DFT results

With DFT-r2SCAN, we obtain for a barium substitutional on strontium (Ba_{Sr}) (site 1 of 2) in monoclinic Sr6S5Se in C2/m, no. 12 (1 in 24) a ΔE_sub of 0.2 eV.

With DFT-r2SCAN, we obtain for a zirconium substitutional on tantalum (Zr_{Ta}) in monoclinic Ta2Nb4Si5 in C2/c, no. 15 (1 in 8) a ΔE_sub of 0.1 eV.